Calculated properties

We ran PBEsol on the band of the Si-N stretch of NH bonded to Hf and Si (one mode per cell) at the reacting site after the step N-Hf(NH2)(NMe2)2* + NH3 → N-Hf(NH2)2(NMe2)* + HNMe2 (earlier: Hf(NMe2)4 binds at N-H and loses NMe2 as HNMe2, then NH3 replaces the grafted group's NMe2 with NH2, releasing HNMe2) on (0001) surface of β-Si₃N₄ bearing 6.0 NH₂ and 6.0 NH per square nanometer (1.5 nm² surface cell) (remark: another conformer than in r2SCAN+rVV10; the product may have lower forms) and found that its average length of the bonds undergoing the stretching vibration is 1.710 Å.
When the band of the O-C stretch of CH bonded to two C and O (mixed with the C-C stretch of CH3 bonded to C; one mode per cell) at the reacting site before the step O-AlMe(OiPr)* + H2O → O-Al(OH)(OiPr)* + CH4 (earlier: AlMe2(OiPr) monomer binds at O-H and loses Me as CH4) on amorphous InGaZnO₄ with 6.9 OH/nm² (1.2 nm² surface cell) is calculated with PBEsol (remark: one small patch, and a learned potential made the glass), the average length of the bonds undergoing the stretching vibration is 1.452 Å.
We ran r2SCAN+rVV10 on the band of the Mo-Cl stretch of Cl bonded to Mo (one mode per cell) at the reacting site after the step Si-H* + MoOCl4 → Si-MoOCl3* + HCl on Si(100)-(2×1)-H phase with all dimers doubly occupied as H–Si–Si–H (1.2 nm² surface cell) (remark: the product may have lower forms) and found that its average length of the bonds undergoing the stretching vibration is 2.287 Å and its Cartesian IFC between the bonded atoms in the bond direction is 12.7 eV/Å².
We ran PBEsol on the band of the Si-O stretch of OH bonded to In and Si (mixed with the motion of the slab's own bonds; one mode per cell) at the reacting site before the step In-O-H* + HfCl4 → In-O-HfCl3* + HCl (earlier: InMe3 binds at O-H and loses Me as CH4, then H2O replaces the grafted group's Me with OH, releasing CH4 (twice)) on alpha-cristobalite SiO₂ (101) surface carrying 4.9 × 10¹⁴ single silanols/cm² (1.6 nm² surface cell) and found that its average length of the bonds undergoing the stretching vibration is 1.686 Å.
We ran r2SCAN+rVV10 on the band of the Mo-Cl stretch of Cl bonded to Mo (mixed with the Hf-O stretch of O bonded to Hf and Mo; one mode per cell) at the reacting site before the step O-H* + O-MoO2Cl* → (O)2MoO2* + HCl (earlier: MoO2Cl2 binds at O-H and loses Cl as HCl) on hydroxylated m-HfO₂(1̄11) with 2.3 terminal and 2.3 bridging OH groups per nm² (1.3 nm² surface cell) (remark: other bonds also changed, which the equation doesn't show) and found that its average length of the bonds undergoing the stretching vibration is 2.270 Å, its Cartesian IFC between the bonded atoms in the bond direction is 13.8 eV/Å² and its band composition (share of the assigned motion) is 63 %.
We ran r2SCAN+rVV10 on the band of the symmetric Ru-Ti stretch of Ti bonded to two Cl and four Ru (mixed with the symmetric Ti-Cl stretch of Cl bonded to Ru and Ti; one mode per cell) at the reacting site after the step TiCl3* → TiCl2* + Cl* (earlier: TiCl4 dissociates at its bond to Cl) on bare Ru(0001) (1.0 nm² cell) (remark: the product may have lower forms) and found that its average length of the bonds undergoing the stretching vibration is 2.438 Å, its Cartesian IFC between the bonded atoms in the bond direction is 4.4 eV/Å² and its band composition (share of the assigned motion) is 35 %.
We ran rev-vdW-DF2 on the band of the Si-H stretch of SiH bonded to three Mo (one mode per cell) at the reacting site before the step SiH3* → SiH2* + H* (earlier: SiH4 dissociates at its bond to H) on bare Mo(110) (1.1 nm² cell) and found that its average length of the bonds undergoing the stretching vibration is 1.497 Å.
When the band of the Ir-O stretch of O bonded to Ir and Mo (2 modes per cell) at the reacting site after the step MoO2Cl2 → MoO2Cl* + Cl* on clean Ir(111) (1.0 nm² surface cell) is calculated with r2SCAN+rVV10 (remark: the product may have lower forms), the average length of the bonds undergoing the stretching vibration is 2.120 Å and the Cartesian IFC between the bonded atoms in the bond direction is 5.6 eV/Å².
When the band of the O-H stretch of hydrogen-bonded OH bonded to two Al (one mode per cell) at the reacting site before the step Ru(dmbd)(CO)3 → Ru(dmbd)(CO)2* + CO (dmbd = 2,3-dimethylbutadiene) on hydroxylated alpha-Al₂O₃ (0001) carrying 15.3 × 10¹⁴ bridging OH/cm² (1.4 nm² surface cell) is calculated with r2SCAN+rVV10, the average length of the bonds undergoing the stretching vibration is 0.973 Å, the Cartesian IFC between the bonded atoms in the bond direction is 43.7 eV/Å² and the length of the H···O hydrogen bond is 2.08 Å.
We ran PBEsol on the band of the antisymmetric C-H stretch of CH3 bonded to O (2 modes per cell) at the reacting site before the step OMe* + H* → MeOH (earlier: MeOH dissociates at a bond to H) on clean Rh(111) (1.0 nm² surface cell) and found that its average length of the bonds undergoing the stretching vibration is 1.104 Å.
We ran rev-vdW-DF2 on the band of the antisymmetric Hf-O stretch of O bonded to Hf and Zr (mixed with the Zr-O stretch of O bonded to Hf and Zr; antisymmetric Zr-O stretch of O bonded to Hf and three Zr; 2 modes per cell) at the reacting site after the step O-H* + O-HfCl3* → (O)2HfCl2* + HCl (earlier: HfCl4 binds at O-H and loses Cl as HCl) on hydroxylated monoclinic ZrO2(-111), with 4.5 bridging OH per nm² (1.3 nm² cell) (remark: the product may have lower forms) and found that its average length of the bonds undergoing the stretching vibration is 1.994 Å.
When the band of the C-H stretch of CH bonded to two C and Ru (5 modes per cell) at the reacting site after the step RuCp2 → Ru(C5H5)* + C5H5* on bare Cu(111) (0.9 nm² cell) is calculated with rev-vdW-DF2 (remark: the product may have lower forms), the average length of the bonds undergoing the stretching vibration is 1.089 Å.
We ran rev-vdW-DF2 on the band of the C-H stretch of CH2 bonded to C and N (the lower in wavenumber of 2 such; one mode per cell) at the reacting site after the step Ge-H* + Hf(NEtMe)4 → Ge-NEtMe* + HfH(NEtMe)3 on Ge(100)-(2×1)-H phase with all dimers doubly occupied as H–Ge–Ge–H (1.3 nm² surface cell) (remark: the product may have lower forms) and found that its average length of the bonds undergoing the stretching vibration is 1.116 Å.
When the band of the antisymmetric Mo-O stretch of O bonded to Mo and Y (2 modes per cell) at the reacting site after the step O-H* + MoO2Cl2 → O-MoO2Cl* + HCl on (111)-oriented bixbyite Y₂O₃ with a hydroxylated surface (bridging OH: 3.1 nm⁻²) (1.9 nm² surface cell) is calculated with r2SCAN+rVV10 (remark: the product may have lower forms), the average length of the bonds undergoing the stretching vibration is 1.732 Å and the Cartesian IFC between the bonded atoms in the bond direction is 40.8 eV/Å².